the aqueous cleavage of the Si-N bond of Si(NH2)3-NH2 (a cluster model of silicon nitride) by HCl, 3 further explicit waters, etchant at 1 mol/L, its parts already together, direct path with no adduct by ωB97M-V/SMD//B3LYP-D4 (remark: this method missed its lab check; a lower path may exist; ωB97M-V's Si-N barriers are far below those from measured etch rates) → ΔG‡ at 25 °C (maximum rise in G from the reactants or any prior minimum) 49.5 kJ/mol, lg(k/s⁻¹) per bond from Eyring theory at 25 °C and c(preassociated etchant) = 1 mol/L 4.1
a-InGaZnO (In:Ga:Zn = 5:1:3), O atom (bonded to 1 In, 1 Ga and 2 Zn; 3.40 Å from the defect) at an O vacancy (charge +2; the missing O was bonded to 3 In and 1 Ga; nearest metals In at 2.3 Å, In at 2.3 Å, Ga at 2.5 Å, In at 2.6 Å and In at 3.4 Å) by r²SCAN (remark: such values missed their lab check; a learned potential made the glass) → ¹⁷O quadrupolar coupling constant C_Q 3.59 MHz, ηQ 0.33
SiO2 on Si3N4, N atom (bonded to 3 Si at 1.69 to 1.75 Å; 2.7 Å from the defect's centre; 6.5 Å into the amorphous Si3N4 from the interface) at an N vacancy (charge -2; spin moment 1 μB; 4.6 Å into the amorphous Si3N4 from the interface) in a stack by PBEsol ΔSCF on HSE06 geometries (remark: atoms' shifts narrowly missed their lab check; one small model of the interface; the mean of any spin-split line; atoms move off their sites) → ΔBE(N 1s) vs. the interior mean of defect-free amorphous Si3N4 -1.86 eV
NH3/diamond(111) with 1 ML of H atop the surface C atoms, molecular adsorbate, areal density 1.14 nm⁻² by CCSD(T)-corrected RPA+rSE//r²SCAN+rVV10 (remark: not checked against measurements) → adsorption energy, defined as E(adsorbate/surface) − E(surface) − E(free adsorbate) -0.10 eV
amorphous Hf2Si2O5N2, reaction Hf-N + H2O → Hf-OH + H-N of one molecule with one Hf-N bond, mean over 3 typical bonds by r²SCAN on r²SCAN+rVV10 geometries (remark: the same calculation in r2SCAN+rVV10 missed its lab check on reaction energies; a learned potential made the glass; the search is unsure in glasses with a metal; many such bonds gave no path; at some sites the attacked bond doesn't fully break) → energy of the product minus that of the free molecule plus the empty glass 0.48 eV
monocation [Pt(C2H4NO2)(H2O)2]⁺ in water solution, square planar, singlet, ligand bound by 1 amine N and 1 carboxyl O; ligand, in any protonation state: glycinate by B3LYP-D4/C-PCM with no outer waters → Pt–O(carboxyl) bond length 1.994 Å, platinum–amine nitrogen bond length 2.020 Å, min. Pt–water bond length 2.078 Å, max. platinum–water bond length r(Pt–Ow) 2.094 Å
clean W(110) surface, reaction MoCl5 → MoCl4* + Cl* at a full inhibitor layer of methanesulfonic acid (bound by MeSO3H → CH3SO3* + ½ H2; 6.1 per nm²), less one molecule per cell,, 1.48 nm² supercell by r²SCAN+rVV10 (remark: not checked against measurements; the inhibitors move aside, over an unknown barrier) → ΔE_rxn (separated reactants → adsorbed products) -2.10 eV
reaction Co(CO)3(NO)* → Co(CO)3* + NO* on Co/Si-terminated CoSi(100) precovered with 6.8 Cl per nm², surface cell area 1.17 nm² by rev-vdW-DF2 (remark: this method missed its lab check on clean surfaces' barriers; the surface itself rearranges; a bond is so stretched that an adsorbate may be little more than its pieces; the layer rearranges into a higher form than its reference, and a lower one may exist) → barrier height from the adsorbed reactant to the transition state 1.30 eV
GaAs(110)-supported Ag_6 cluster (bare support), most stable three-dimensional or standing geometry by r²SCAN+rVV10 → closest Ag···Ag contact within the cluster 2.66 Å, shortest bond length to surface As 2.53 Å, Bader net charge on the supported cluster (positive = electron-deficient) 0.15 e, net Hirshfeld spin moment of the cluster 0.0 Bohr magnetons, adhesion energy relative to the free cluster frozen in its supported geometry (positive = bound) 5.01 eV
the reaction Si2H6* → SiH3SiH2* + H* on Mo(111) by RPBE//rev-vdW-DF2 (remark: not checked against measurements) → reaction energy at infinite separation of the adsorbed species -1.62 eV
amorphous Al2O3 with 7.2×10¹⁴ OH/cm², reaction [C2H5O]* + MoOCl4 → Cl* + [C2H5O]MoOCl3 at a full inhibitor layer of ethanol (bound by EtOH + OH* → C2H5O* + H2O; 5.4 per nm²), less one molecule per cell,, at a gas pressure of 10 Pa, in a 1.11 nm² simulation cell by transition-state theory on rev-vdW-DF2//r²SCAN+rVV10 (remark: not checked against measurements; an unconfirmed saddle; in the adsorbed product the ligand only bridges to the surface; one patch of a glass that a learned potential made; the slab has a lower form; with estimated vibrations) → log₁₀ of the net reaction rate per surface site (s⁻¹) at 250 °C, side reactions ignored 0.6, log₁₀ of the net reaction rate per surface site (s⁻¹) at 400 °C, side reactions ignored 0.5, log₁₀ of the net reaction rate per surface site (s⁻¹) at 550 °C, side reactions ignored 0.3
aqueous cleavage of the Ge-S bond of Ge(OH)3-SGeH3 (a cluster model of sulfur-passivated germanium) by HCl, alternative to the most favorable pathway found, direct with no intermediate adduct, 3 additional explicit H₂O, 1 M preformed etchant complex by LC-ωPBE-D3(BJ)/SMD//B3LYP-D4 (remark: this method missed its lab check) → ΔG‡ at 25 °C (maximum rise in G from the reactants or any prior minimum) 80.0 kJ/mol
gaseous GaCl3(thf), thf: tetrahydrofuran by PBE0-D3(BJ) → shortest Ga-Cl distance, centre to ligand 2.137 Å, longest gallium-chlorine distance from centre to ligand 2.153 Å, Ga-O bond length (central atom to ligand) 2.003 Å, IAO atomic charge at the Ga center 0.81 e, Bader charge of the central Ga atom 1.71 e
isolated sodium atom on a free-standing hexagonal BN monolayer with a quadruple vacancy, formed by removing one N atom and the three atoms bonded to it by RPBE on r²SCAN+rVV10 geometries (remark: not checked against measurements; leaving the opening costs more; this method shows no barrier at that structure) → barrier to cross the sheet from its landing position -0.02 eV
gaseous RhCp(PH3)⁻, doublet, anion of: (cyclopentadienyl)(phosphine)rhodium by ωB97X-D3(BJ) → zero-point vibrational energy 2.960 eV
the aqueous cleavage of the Ga-O bond of Ga(OH)F(H2O)-OGa(OH)2(H2O) (a cluster model of Ga2O3) by HF2⁻, 3 further explicit waters, etchant at 1 mol/L, a path on which the metal first binds the new group by ωB97M-V/SMD//B3LYP-D4 (remark: this method missed its lab check; includes the metal's uptake of water; the metal may hold too few waters; forms with a further bridge, which can be much lower, were left out) → ΔE_elec of the product complex vs. separated reactants -118.4 kJ/mol